DFT results

CsCrH₂ (space group I4̄2d)
functional: r2SCAN+rVV10
maximum local moment m_max: 3.03 Bohr magnetons
net magnetization: 0.00 T
energy change from FM to the most stable non-FM ordering: -48 meV per magnetic atom

CsYS₂ (space group P6₃/mmc)
functional: HSE
calculated lowest direct bandgap: 3.81 eV

Ce₂U₅O₁₃ (space group R3̄m)
functional: r2SCAN+U
mass density: 9.78 g/cm³
formation energy with respect to competing phases: 11 meV atom⁻¹

BaMg₂Cu₂Sn₂ (space group R3̄m)
functional: r²SCAN
mass density: 5.43 g/cm³
formation energy with respect to competing phases: 201 meV atom⁻¹
atomization energy per atom: 3.04 eV per atom
DOS(EF): 0.36 per eV per atom

TlIO₃ (space group R3m)
functional: r2SCANh
average volume per atom: 18.6 Å³/atom

Tl₃AlF₆ (space group I4/mmm)
functional: r²SCAN
average volume per atom: 17.8 Å³/atom

SrLa₃Bi₃Te (space group P4/mmm)
functional: r²SCAN
average volume per atom: 37.1 Å³/atom

CaCuO₂Br (space group P222₁)
functional: r2SCANh
calculated band gap Eg: 0.81 eV